Within WC, HfSnO₄ (space group I4₁/amd) (remark: without LO-TO splitting) is found to have a highest zone-center phonon of 828 cm⁻¹.
YRu (space group P63/mmc) was studied in PBEsol, where its formation energy equals -0.19 eV per atom.